Relaxed structures from a DFT study of Ca at the coincidence interface of Cu(111) with β-Si3N4(0001)

They can include metastable forms and reference structures, such as a clean host or a free molecule. Learned potentials proposed many of the starting structures, and made any amorphous part.

A slab (CaCu60N32Si24), relaxed in r2SCAN with the first 23 atoms held:
117
Lattice="7.5849 0 0 -3.7924 6.5687 0 0 0 37.65" pbc="T T F"
N 2.398 0.211 15.464
N 6.218 1.977 15.464
Si 0.215 2.674 15.516
N 0.006 4.386 15.549
N 2.779 4.402 15.464
Si -1.581 5.061 15.516
Si 1.384 5.423 15.516
Si 2.376 1.151 16.909
Si 5.415 1.488 16.909
N 1.024 2.183 16.947
N 3.798 2.197 16.91
Si 3.604 3.951 16.909
N -2.411 4.607 16.947
N 1.406 6.37 16.947
Cu 0.073 2.856 18.585
Cu -1.353 5.094 18.585
Cu 1.298 5.21 18.585
Cu 3.698 0.677 18.944
Cu 5.165 2.87 18.944
Cu 2.532 3.043 18.944
Cu 1.276 0.68 18.962
Cu 6.373 0.77 18.962
Cu 3.747 5.14 18.962
N 0.006 4.386 6.497
N 2.367 0.26 6.712
N 6.191 1.925 6.712
N 2.837 4.405 6.712
Si -0.025 2.71 6.967
Si 1.473 5.198 6.967
Si -1.431 5.251 6.967
Si 2.403 1.184 8.116
Si 5.373 1.495 8.116
Si 3.619 3.911 8.116
N 3.798 2.197 8.156
N 1.031 2.269 8.218
N -2.34 4.557 8.218
N 1.326 6.332 8.218
N 2.35 0.248 9.64
N 6.21 1.916 9.64
N 0.006 4.386 9.645
N 2.835 4.426 9.64
Si 0.184 2.659 9.695
Si -1.579 5.095 9.695
Si 1.412 5.404 9.695
Si 2.412 1.17 11.101
Si 5.38 1.509 11.101
N 1.013 2.193 11.132
N 3.798 2.197 11.11
Si 3.603 3.911 11.101
N -2.397 4.611 11.132
N 1.402 6.355 11.132
N 2.387 0.226 12.563
N 6.211 1.96 12.563
Si 0.203 2.672 12.588
N 0.006 4.386 12.589
N 2.797 4.404 12.563
Si -1.577 5.072 12.588
Si 1.392 5.414 12.588
Si 2.409 1.169 14.017
Si 5.383 1.507 14.017
N 1.01 2.185 14.038
N 3.798 2.196 14.043
Si 3.603 3.913 14.017
N -2.403 4.617 14.038
N 1.41 6.357 14.038
Cu 0.003 4.388 20.652
Cu 5.05 0.002 20.926
Cu -1.217 2.217 20.938
Cu 1.265 2.21 20.925
Cu -2.514 4.385 20.926
Cu 2.494 4.417 20.938
Cu -1.268 6.532 20.94
Cu 0.004 0.009 20.982
Cu 3.796 2.2 20.96
Cu -0.002 1.48 23.005
Cu 2.519 1.464 22.99
Cu 5.064 1.474 22.992
Cu -1.254 3.673 22.956
Cu 1.243 3.672 22.952
Cu 3.78 3.674 22.991
Cu -2.53 5.847 23.005
Cu -0.005 5.836 22.956
Cu 2.517 5.853 23.003
Cu 3.786 0.742 25.039
Cu -0.008 2.943 25.043
Cu 2.51 2.936 25.038
Cu 5.048 2.943 25.039
Cu -1.272 5.123 25.045
Cu 1.247 5.126 25.043
Cu 1.245 0.746 25.063
Cu 6.316 0.741 25.064
Cu 3.784 5.134 25.063
Cu 2.51 0.016 27.1
Cu 5.048 0.014 27.109
Cu -1.271 2.207 27.099
Cu 1.243 2.208 27.108
Cu 3.779 2.207 27.1
Cu -2.54 4.405 27.109
Cu -0.015 4.398 27.113
Cu 2.513 4.405 27.098
Cu 7.571 0.018 27.166
Cu 2.489 1.473 29.135
Cu 5.053 1.475 29.137
Cu 3.769 3.692 29.135
Cu -0.022 1.516 29.224
Cu -1.28 3.674 29.167
Cu 1.237 3.678 29.167
Cu -2.52 5.845 29.223
Cu 2.477 5.844 29.224
Cu -0.024 5.858 29.166
Cu 3.77 0.799 31.139
Cu 2.542 2.921 31.139
Cu 4.996 2.922 31.139
Cu 1.257 0.754 31.194
Cu 6.286 0.759 31.196
Cu 3.769 5.118 31.196
Ca -0.021 4.412 31.724
